crystal & symmetry & system & method & calculated bandgap energy [eV] \\
\hline
rhombohedral Co3HZn & R3m, #160 & - & DFT-PBEsol & 0.00 \\
orthorhombic GeK2Mn4Te3 & Amm2, #38 & - & r2SCAN+rVV10 & 0.91 \\
Cs2UO2Br4 & P21/c & - & hybrid DFT (HSE06) & 3.45 \\
orthorhombic CdCs2Sn & Cmcm, #63 & start: r²SCAN & GW (G0W0@r2SCAN) & 0.82 \\
tetragonal ordered Na0.25Li0.75Cl & I-42m, #121 & - & hybrid DFT (HSE06) & 6.89 \\
tetragonal Lu2Mo2O7 & I41/a, #88 & - & r2SCAN+U & 0.92 \\
tetragonal BaFLiSe & P4/nmm, #129 & - & an optimally tuned hybrid with spin-orbit coupling & 5.06 \\
cubic C2LiMgNi6 & Fm-3m, #225 & - & DFT-PBE & 0.00 \\
W2Ni3Si & R-3m & - & DFT-PBE & 0.00 \\
monoclinic As2CrKS7 & C2, #5 & - & DFT (r2SCAN) & 1.80 \\
trigonal AgAlEu2Sn2 & P3m1, #156 & - & r2SCAN+rVV10 & 0.00 \\
orthorhombic Br6CsInSn2 & Pmn21, #31 & - & hybrid DFT (HSE06) & 2.55 \\
KV5Se8 & C2/m & - & DFT-PBEsol & 0.00 \\
cubic IK2LaO6 & Fm-3m, #225 & - & DFT-PBE & 2.15 \\
rhombohedral HfMg2O6Ti & R3, #146 & - & DFT-PBE & 3.77 \\
monoclinic FeO6Pb2Ta & C2/m, #12 & - & r2SCAN+U & 2.72 \\
LuTaO4 & I41/a & - & r2SCANh & 5.82 \\
CsTlLu2Se4 & P2/m & - & HSEsol & 2.06 \\
RbNbSe2 & P63/mmc & - & HSE06+D3 & 1.35 \\
monoclinic ordered K0.2Li0.8Br & P21, #4 & - & r2SCAN+rVV10 & 5.22 \\
orthorhombic CaTe2 & Pnnm, #58 & - & DFT-PBE & 1.22 \\
orthorhombic CaO3V & Pnma, #62 & - & r2SCAN+U+rVV10 & 0.32 \\
cubic CLa6NPb2 & Fm-3m, #225 & - & DFT (r2SCAN) & 0.00 \\
tetragonal ClCsI & I4/mmm, #139 & - & hybrid DFT (HSE06) & 3.10 \\